With RPBE//r2SCAN+rVV10, we obtain for the etch step (*O)SiF3 + HF(g) + HF(g) → *OH + HF(g) + SiF4(g) (HF breaking the last Si-O back bond, with a second HF as the proton's relay; once the site has reacted with 2 HF) on α-cristobalite SiO2(101) with 4.9 F per nm² (1.63 nm² cell) (remark: r2SCAN+rVV10 missed its lab check on barriers; a lower adsorbed state, with the proton already passed, may exist) a ΔE‡ relative to the adsorbed reactants of 1.53 eV.